DFT results

1. ZrTiCo [P21/m]: r²SCAN calculated Eg 0.00 eV
2. CaZn3O4 [Amm2, orthorhombic]: r²SCAN electron density-of-states effective mass 0.26 m_0, conduction-band effective DOS at room temperature 3.3e+18 cm^-3, ΔE to next CB 3.82 eV, effective hole mass 2.3 m_0, hole DOS effective mass 3.7 m_0, effective valence band density of states (300 K) 1.8e+20 cm^-3
3. Ti4Mo2Ga3C3 [C2/c, monoclinic]: r²SCAN cell volume per atom 13.3 Å³/atom
4. BaZn3P3 [Pm-3n, cubic]: r²SCAN zz component of the Ba electric-field-gradient tensor in its principal axis system 0.00 ×10²¹ V/m², zz component of the Zn electric-field-gradient tensor in its principal axis system -2.97 ×10²¹ V/m², asymmetry parameter of the electric field gradient at Zn 0.00, size of the Zn NMR quadrupolar coupling CQ 8.77 MHz, frequency of the uppermost Zn NQR line 2.63 MHz, zz component of the P electric-field-gradient tensor in its principal axis system 4.23 ×10²¹ V/m²